PET-MAD-S 1.6 (machine-learned potential) predicts that Mg3Zn5S6Se2 in P3m1 has an energy of formation of -1.20 eV/atom. DFT-HSE06 gives SnCdCu4S6 in P2/m a volume of 18.2 Å³/atom.